Simulation summary

## B2 PdAl (Pm3̄m, #221), Pb-on-Al substitution (Pb_Al), 1 out of 16
PET-MAD-S 1.6 (machine-learned potential) results
substitutional energy: 2.51 eV

## LiBiF4 (I41/a), O substituting for F, 1 in 16
r2SCAN+D4 results
substitutional energy: 3.81 eV

## hexagonal Mg₅Ni (P6̄2m, #189), Pt-on-Ni substitution (Pt_Ni), 1 out of 6
LDA results
remark: doubtful: it includes the strain energy of another functional's geometry
substitutional energy: -2.06 eV

## Zr3IrN (Cmcm), Hf substituting for Zr (15-fold site), 1 in 18
GGA-PBEsol results
substitutional energy: -0.06 eV

## tetragonal FeRh₂Pt₉ (P4/mmm, #123), Mn-on-Fe substitution (Mn_Fe), 1 out of 4
GGA-PBEsol results
substitutional energy: -0.45 eV

## tetragonal Pb₂TiNbO₆ (P4/mmm, #123), Ru-on-Ti substitution (Ru_Ti), 1 out of 4
rev-vdW-DF2 results
remark: doubtful: it includes the strain energy of another functional's geometry
substitutional energy: 5.48 eV

## hexagonal BaTaSe₃ (P6₃/mmc, #194), Sc-on-Ba substitution (Sc_Ba), 1 out of 6
PET-OMat-S (machine-learned potential) results
substitutional energy: 1.53 eV

## trigonal Pt₂In₃ (P3̄m1, #164), Pd-on-Pt substitution (Pd_Pt), 1 out of 18
GGA-PBEsol results
substitutional energy: -0.04 eV